Simulation summary

r2SCAN ΔSCF gives the yttrium–vacancy complex (Y_La–V_O) in hexagonal lanthanum(III) oxide (charge -2, on the O site with 6 La at 2.73 Å, atom: Y with 5 O at 2.22 to 2.53 Å, part of the defect) (remark: such values missed their lab check, which had only other elements) an initial-state part of the Y 3d shift (relative to Y on La's site at charge 0) of -0.57 eV.